Calculated properties

formula  space group  system  theory  ordering energy by a learned potential's cluster expansion [meV per atom]
PdAsS  P213  pair: As S  PET-MAD, in a cluster expansion on structures that the potential relaxed and DFT didn't  66